DFT results

- CH2CCC adsorbed on Co/Si-terminated CoSi2(110): rev-vdW-DF2 shortest C–Co bond length between adsorbate and surface 1.94 Å, shortest C–Si bond length between adsorbate and surface 1.93 Å, longest C–C bond in the adsorbed species 1.42 Å, C–H bond distance in the adsorbate 1.09 Å